Computed values

amorphous Si3N4 with surface densities of 4.3 NH2 and 4.3 NH per nm², reaction N-H* + HfCl4 → N-HfCl3* + HCl at a full inhibitor layer of HCOOH (bound by HCOOH + NH2* → CHO2* + NH3; 4.3 per nm²), 10 Pa gas pressure, 1.16 nm² cell; transition-state theory on rev-vdW-DF2//r2SCAN+rVV10 (remark: not checked against measurements; its edge-sharing tetrahedra may be unusually reactive; one patch of a glass that a learned potential made; the slab has a lower form; with estimated vibrations); log₁₀ of the net reaction rate per surface site (s⁻¹) at 150 °C, side reactions ignored -7.4; log₁₀ of the net reaction rate per surface site (s⁻¹) at 250 °C, side reactions ignored -3.7; log₁₀ of the net reaction rate per surface site (s⁻¹) at 350 °C, side reactions ignored -2.7
zirconium nitride (ZrN) (space group Fm-3m), cobalt diffusion by exchange with a vacancy, substitutional on the Zr site, paired with V_Zr; r²SCAN; Bader charge of Co in the lowest-energy configuration 0.82 e; local magnetic moment on Co in the most stable configuration 1.98 μB; defect-induced volume change upon relaxation, lowest-energy state -6.7 Å^3; closest Co-N contact in the lowest-energy structure 2.22 Å
Al–I scission on Al/Sc-terminated Al3Sc(111) (*Al(CH3CH(CH2)CH3)I → *Al(CH3CH(CH2)CH3) + *I); RPBE//rev-vdW-DF2; intrinsic activation energy of the surface step, from the adsorbed reactant 0.10 eV
bare (110) face of InP, reaction AsH3(g) → AsH2* + H* (dissociative adsorption; AsH2 goes to the In atom and H to the P atom) at two top atoms that surface each other across a trough (bare In and bare P), 1.47 nm² supercell; r2SCAN+rVV10 (remark: not checked against measurements); ΔE_ads of the pre-reaction complex (negative when bound) -0.64 eV; ΔE_rxn (separated reactants → product) -0.75 eV
gas-phase dissociative electron attachment e⁻ + Htriaz → (CH3)2CHNNNH⁻ + iPr, parent molecule: 1,3-diisopropyltriazene; r2SCAN-D4//ωB97X-D3(BJ) (remark: not checked against measurements); thermodynamic threshold energy at 0 K 1.10 eV
gaseous Ir(allyl)2⁺, cation of: bis(allyl)iridium; ωB97M-V//ωB97X-D3(BJ); spin multiplicity of the ground state 1
rutile (titanium dioxide), yttrium substitutional on titanium; DD-RSH-CAM; distance between Y and its nearest neighbor O in the +1 charge state 2.12 Å; off-centre displacement of the Y atom at charge +1 0.37 Å; distance between Y and its nearest neighbor O in the -1 charge state 2.17 Å; off-centre displacement of the Y atom at charge -1 0.08 Å
Mn_3 on clean AlN(10-10), most favorable adsorption geometry found, cluster unreacted with the surface; rev-vdW-DF2 (remark: the same calculation in r2SCAN+rVV10 missed its lab check; the flat form isn't level); energy per atom to break the cluster up completely into isolated adatoms on the surface 0.33 eV; dissociation energy for loss of one atom as an isolated adatom 0.42 eV; average binding energy per atom of the supported cluster, free-atom reference (positive = bound) 2.43 eV